Computed values

tetragonal intermetallic Sr₄Mg₃Zn in P4/mmm by DFT (r2SCAN) → unscreened Drude plasma frequency ħω_p 4.22 eV, lowest bulk plasmon energy 8.86 eV, negative of the ratio of the real to the imaginary part of the permittivity at 633 nm 0.53, solar absorptance of an opaque sample 34 %, luminous transmittance of a 10 nm thick film 39 %, hyperbolic spectral bandwidth Δ(ħω) 0.00 eV
La3RhNTe in P21/m by r2SCAN+rVV10 → unscreened Drude plasma frequency ħω_p 2.12 eV, smallest principal value of unscreened ħω_p 1.32 eV, lowest bulk plasmon energy 11.94 eV, solar absorptance of an opaque sample 67 %, luminous transmittance of a 10 nm thick film 44 %, hyperbolic spectral bandwidth Δ(ħω) 0.00 eV
ScMgAg2 in P4/mmm by DFT (r2SCAN) → unscreened Drude plasma frequency ħω_p 5.65 eV, smallest principal value of unscreened ħω_p 5.54 eV, lowest bulk plasmon energy 10.19 eV, negative of the ratio of the real to the imaginary part of the permittivity at 633 nm 0.06, solar absorptance of an opaque sample 36 %, luminous transmittance of a 10 nm thick film 31 %
Sn5AsTe4 in I4/mmm by r2SCAN+rVV10 → unscreened Drude plasma frequency ħω_p 3.61 eV, smallest principal value of unscreened ħω_p 2.69 eV, lowest bulk plasmon energy 15.01 eV, negative of the ratio of the real to the imaginary part of the permittivity at 633 nm 0.59, solar absorptance of an opaque sample 32 %, luminous transmittance of a 10 nm thick film 12 %
Mg2HfZr in P21/m by DFT (r2SCAN) → unscreened Drude plasma frequency ħω_p 3.61 eV, smallest principal value of unscreened ħω_p 2.63 eV, lowest bulk plasmon energy 14.57 eV, negative of the ratio of the real to the imaginary part of the permittivity at 633 nm 0.14, solar absorptance of an opaque sample 36 %, luminous transmittance of a 10 nm thick film 18 %
Mg6CdIn in P-6m2 by DFT (r2SCAN) → unscreened Drude plasma frequency ħω_p 5.94 eV, smallest principal value of unscreened ħω_p 5.81 eV, lowest bulk plasmon energy 10.88 eV, negative of the ratio of the real to the imaginary part of the permittivity at 633 nm 1.6, solar absorptance of an opaque sample 15 %, luminous transmittance of a 10 nm thick film 16 %
monoclinic intermetallic Mg₂In₂Sn in C2/c by DFT (r2SCAN) → unscreened Drude plasma frequency ħω_p 6.66 eV, smallest principal value of unscreened ħω_p 6.38 eV, lowest bulk plasmon energy 11.77 eV, negative of the ratio of the real to the imaginary part of the permittivity at 633 nm 1.5, solar absorptance of an opaque sample 19 %, luminous transmittance of a 10 nm thick film 24 %
SrTi8S16 in P-3m1 by r2SCAN+rVV10 → unscreened Drude plasma frequency ħω_p 2.06 eV, smallest principal value of unscreened ħω_p 0.07 eV, lowest bulk plasmon energy 0.66 eV, width of the transparent region above the plasmon frequency 0.11 eV, solar absorptance of an opaque sample 67 %, luminous transmittance of a 10 nm thick film 43 %
rhombohedral intermetallic CaMgCu₂ in R-3m by DFT (r2SCAN) → unscreened Drude plasma frequency ħω_p 6.33 eV, smallest principal value of unscreened ħω_p 4.65 eV, lowest bulk plasmon energy 10.39 eV, negative of the ratio of the real to the imaginary part of the permittivity at 633 nm 2.0, solar absorptance of an opaque sample 23 %, luminous transmittance of a 10 nm thick film 52 %
monoclinic intermetallic Ag₃InGa₉ in C2/m by DFT (r2SCAN) → unscreened Drude plasma frequency ħω_p 6.22 eV, smallest principal value of unscreened ħω_p 5.69 eV, lowest bulk plasmon energy 12.71 eV, negative of the ratio of the real to the imaginary part of the permittivity at 633 nm 1.5, solar absorptance of an opaque sample 15 %, luminous transmittance of a 10 nm thick film 12 %
tetragonal calcium scandium nickel arsenide Ca₂ScNi₃As₄ in P-4m2 by DFT (r2SCAN) → unscreened Drude plasma frequency ħω_p 2.81 eV, smallest principal value of unscreened ħω_p 1.22 eV, lowest bulk plasmon energy 16.96 eV, solar absorptance of an opaque sample 55 %, luminous transmittance of a 10 nm thick film 38 %, hyperbolic spectral bandwidth Δ(ħω) 0.08 eV
Ta3AlC in Cmcm by DFT (r2SCAN) → unscreened Drude plasma frequency ħω_p 3.68 eV, smallest principal value of unscreened ħω_p 2.58 eV, lowest bulk plasmon energy 21.23 eV, solar absorptance of an opaque sample 45 %, luminous transmittance of a 10 nm thick film 23 %, hyperbolic spectral bandwidth Δ(ħω) 0.00 eV